The fluorine-vacancy pair (F_O–V_O) in monoclinic HfO2 (P2_1/c) (on the O site with 4 Hf neighbours at a mean 2.20 Å and the O site with 3 Hf neighbours at a mean 2.08 Å, net spin 0 μB at charge -1 and 1 μB at charge -2) was studied in HISS + one-dimensional multiphonon theory with HSE06 coupling (remark: a lower electronic state was found; such values missed their lab check badly, and real capture can be far faster), where its σn (direct multiphonon, 300 K, q = -1) equals 1.4e-17 cm².